Calculations on substitutional Be on the Bi site (BeBi) in rhombohedral Bi2Se3 [R-3m, no. 166] with r2SCAN+rVV10 yield a distance from the Be atom to its nearest neighbour, Se (charge -1) of 2.19 Å and a displacement of the Be atom from the lattice site (charge -1) of 1.05 Å.